Simulation summary

Crystal & System & Theory & Remark & Soft TO mode frequency for E ∥ a [cm^-1] & ω$_{soft}$ (E ∥ b) [cm^-1] & Polar soft-mode frequency ω$_{SM}$ along c [cm^-1] & Ratio of the soft-mode dielectric strength to the ionic permittivity along a & Relative weight of the soft mode in the phonon part of the permittivity (E ∥ b) & Relative contribution of the soft mode to the lattice dielectric constant along c \\
\hline
anatase TiO2 with 2 Ga for Ti and 1 O vacancy in 12 formula units & lowest arrangement found, stress-free, space group C2/m, the ideal anatase cell's axes a ≤ b & r2SCAN+rVV10 & this method missed its lab check & 273 & 122 & 311 & 0.50 & 0.15 & 0.21 \\
rutile TiO2 with 1 Al for Ti and 1 F for O in 8 formula units & lowest arrangement found, (101) film clamped to the lattice of IrO2, space group P1, the ideal rutile cell's axes & DFT-LDA & the same calculation in r2SCAN+rVV10 missed its lab check; for one orientation of the dopants; r2SCAN+rVV10 missed a lab check of how strain shifts anatase's soft mode; undoped rutile TiO2 comes out much too soft & 65 & 65 & 124 & 0.22 & 0.19 & 0.58 \\
Y/Cl co-substituted anatase TiO$_2$ with 2 Y on the Ti sublattice and 2 Cl on the O sublattice per 8 f.u. & most stable of the configurations tested, unstressed P-1 structure, axes as in ideal anatase with a ≤ b & r2SCAN+rVV10 & this method missed its lab check; functionals give different forms of the anatase cell & 288 & 57 & 57 & 0.22 & 0.12 & 0.14 \\
rutile TiO$_2$ with 2 In_Ti and 1 V_O per 8-f.u. cell & most stable arrangement identified, unstressed, Imm2 (No. 44), ideal rutile frame with a ≤ b & DFT (PBEsol) & the same calculation in r2SCAN+rVV10 missed its lab check; undoped rutile TiO2 comes out much too soft & 103 & 103 & 141 & 0.11 & 0.11 & 0.13 \\
perovskite SrHfO$_3$ with 2 substitutional N_O and 1 V_O in 8 formula units & most stable configuration found, fully relaxed, P1 symmetry, pseudocubic a ≤ b ≤ c & DFT-LDA & the same calculation in r2SCAN+rVV10 missed its lab check & 193 & 93 & 40 & 0.09 & 0.11 & 0.12 \\
perovskite phase of BaTiO$_3$ & film orientation (001), biaxial strain +3%, space group Amm2 (No. 38), pseudocubic frame with a ≤ b & DFT (PBEsol) & the same calculation in r2SCAN+rVV10 missed its lab check; the cell is polar, so this may be a frozen ferroelectric's response; r2SCAN+rVV10 missed a lab check of how strain shifts anatase's soft mode & 143 & 143 & 158 & 0.28 & 0.28 & 0.14 \\
anatase-phase TiO$_2$ & film orientation: (101), biaxial strain: +1%, space group: C2/m, axes: ideal anatase cell & DFT-LDA & the same calculation in r2SCAN+rVV10 missed its lab check; r2SCAN+rVV10 missed a lab check of how strain shifts anatase's soft mode & 255 & 218 & 340 & 0.73 & 0.83 & 0.99 \\
perovskite SrTiO3 & (111) film at -3% biaxial strain, space group C2/m, pseudocubic axes a ≤ b ≤ c & DFT (PBEsol) & the same calculation in r2SCAN+rVV10 missed its lab check; r2SCAN+rVV10 missed a lab check of how strain shifts anatase's soft mode; omits the quantum motion that keeps real SrTiO3 non-polar & 77 & 77 & 77 & 0.59 & 0.50 & 0.50 \\
rutile-based superlattice of TiO$_2$ and SiO$_2$ layered parallel to the (110) plane & 1 and 3 cation planes in turn, stress-free, space group Pmc21, the ideal rutile cell's axes a ≤ b & DFT-LDA & the same calculation in r2SCAN+rVV10 missed its lab check; undoped rutile TiO2 comes out much too soft & 381 & 381 & 62 & 0.25 & 0.25 & 0.19 \\
perovskite SrTiO3 with 5 Ba for Sr in 8 formula units & one quasi-random cell, stress-free, space group Cm, pseudocubic axes a ≤ b ≤ c & DFT (PBEsol) & the same calculation in r2SCAN+rVV10 missed its lab check; the cell is polar, so this may be a frozen ferroelectric's response; omits the quantum motion that keeps real SrTiO3 non-polar & 141 & 144 & 144 & 0.33 & 0.19 & 0.19 \\
TiO$_2$ with a rutile-type crystal structure & (111) film of C2/m symmetry, in-plane lattice interpolated 50% of the way from unstrained to IrO$_2$, rutile prototype axes a ≤ b & DFT (PBEsol) & the same calculation in r2SCAN+rVV10 missed its lab check; r2SCAN+rVV10 missed a lab check of how strain shifts anatase's soft mode; undoped rutile TiO2 comes out much too soft & 88 & 88 & 57 & 0.27 & 0.27 & 0.66 \\
rutile TiO$_2$ with 1 Ti replaced by Bi and 1 by Ta in a supercell of 8 formula units & lowest-energy configuration found, relaxed to zero stress, space group Cm, parent rutile axes with a ≤ b & r2SCAN+rVV10 & this method missed its lab check; the cell is polar, so this may be a frozen ferroelectric's response; undoped rutile TiO2 comes out much too soft & 185 & 185 & 160 & 0.35 & 0.35 & 0.26 \\
(La, Al) co-doped Ruddlesden-Popper Sr$_4$Ti$_3$O$_{10}$ (1 La on Sr sites and 1 Al on Ti sites per 2 formula units) & lowest arrangement found, stress-free, space group C2, the ideal Ruddlesden-Popper cell's axes a ≤ b & DFT-LDA & the same calculation in r2SCAN+rVV10 missed its lab check; the soft mode is very sensitive to the pseudopotentials & 45 & 147 & 200 & 0.11 & 0.29 & 0.19 \\
rutile TiO2 with 1 Dy for Ti and 1 interstitial H in 8 formula units & lowest arrangement found, stress-free, space group P1, the ideal rutile cell's axes a ≤ b & DFT (PBEsol) & the same calculation in r2SCAN+rVV10 missed its lab check; the cell is polar, so this may be a frozen ferroelectric's response; undoped rutile TiO2 comes out much too soft & 178 & 178 & 103 & 0.55 & 0.48 & 0.22 \\
rutile TiO$_2$ with 2 Al_Ti and 1 V_O per 16-f.u. cell & film orientation: (110), strain: 50% of that for lattice match to SnO$_2$, configuration: lowest-energy found, space group: Cm, axes: ideal rutile (a ≤ b) & r2SCAN+rVV10 & this method missed its lab check; the rutile cell can't hold a distortion that may lower it; for one orientation of the dopants; the cell is polar, so this may be a frozen ferroelectric's response; r2SCAN+rVV10 missed a lab check of how strain shifts anatase's soft mode; undoped rutile TiO2 comes out much too soft & 58 & 58 & 95 & 0.40 & 0.40 & 0.57 \\
(111)-stacked superlattice of perovskite-structured SrTiO$_3$ and CaZrO$_3$ & 2 and 2 cation planes in turn, stress-free, space group R3, pseudocubic axes a ≤ b ≤ c & DFT (PBEsol) & the same calculation in r2SCAN+rVV10 missed its lab check; the cell is polar, so this may be a frozen ferroelectric's response; omits the quantum motion that keeps real SrTiO3 non-polar & 187 & 216 & 210 & 0.10 & 0.10 & 0.14 \\
rutile TiO$_2$ with 2 Ga_Ti and 1 V_O per 8-f.u. cell & lowest-energy configuration found, (110) film under -2% biaxial strain, space group Cm, ideal rutile axes with a ≤ b & DFT-LDA & the same calculation in r2SCAN+rVV10 missed its lab check; for one orientation of the dopants; the cell is polar, so this may be a frozen ferroelectric's response; r2SCAN+rVV10 missed a lab check of how strain shifts anatase's soft mode; undoped rutile TiO2 comes out much too soft & 61 & 61 & 314 & 0.62 & 0.62 & 0.14 \\
anatase TiO2 with 2 Gd for Ti and 1 O vacancy in 12 formula units & lowest arrangement found, stress-free, space group P1, the ideal anatase cell's axes a ≤ b & r2SCAN+rVV10 & this method missed its lab check; the anatase cell is partly reconstructed & 228 & 127 & 304 & 0.08 & 0.11 & 0.09 \\
MgO (rock salt) & I4/mmm film in (001) orientation, strained +2% along both in-plane directions, a ≤ b in the pseudocubic basis & r2SCAN+rVV10 & this method missed its lab check; r2SCAN+rVV10 missed a lab check of how strain shifts anatase's soft mode & 348 & 348 & 457 & 1 & 1 & 1 \\
Sn-substituted anatase TiO$_2$ (1 Sn on Ti sites per 8 formula units) & (001) film coherently strained by 0% in plane, P-42m, crystal frame of undistorted anatase with a ≤ b & r2SCAN+rVV10 & this method missed its lab check; r2SCAN+rVV10 missed a lab check of how strain shifts anatase's soft mode & 127 & 127 & 309 & 0.15 & 0.15 & 0.37 \\
perovskite phase of PrScO$_3$ & Pnma, cell relaxed at zero pressure, pseudocubic frame with a ≤ b ≤ c & DFT (PBEsol) & the same calculation in r2SCAN+rVV10 missed its lab check & 151 & 168 & 168 & 0.51 & 0.28 & 0.28 \\
RP-structured Sr$_3$Ti$_2$O$_7$ & (001) film clamped to the lattice of SrVO3, space group Ccce, the ideal Ruddlesden-Popper cell's axes a ≤ b & DFT-LDA & the same calculation in r2SCAN+rVV10 missed its lab check; r2SCAN+rVV10 missed a lab check of how strain shifts anatase's soft mode & 125 & 125 & 213 & 0.10 & 0.10 & 0.35 \\
(Sb + N)-doped rutile TiO$_2$ (8-f.u. cell, 1 Ti replaced with Sb, 1 O replaced with N) & most stable arrangement identified, unstressed, Imm2 (No. 44), ideal rutile frame with a ≤ b & DFT-LDA & the same calculation in r2SCAN+rVV10 missed its lab check; functionals disagree on how polar it is; undoped rutile TiO2 comes out much too soft & 79 & 79 & 93 & 0.42 & 0.42 & 0.53 \\
SrTiO$_3$ (perovskite, 4 f.u. cell, 1 La in place of Sr, 1 Al in place of Ti) & lowest arrangement found, (001) film clamped to the lattice of SrMoO3, space group P1, pseudocubic axes a ≤ b & DFT-LDA & the same calculation in r2SCAN+rVV10 missed its lab check; for one orientation of the dopants; the cell is polar, so this may be a frozen ferroelectric's response; r2SCAN+rVV10 missed a lab check of how strain shifts anatase's soft mode; omits the quantum motion that keeps real SrTiO3 non-polar & 87 & 36 & 139 & 0.31 & 0.38 & 0.17 \\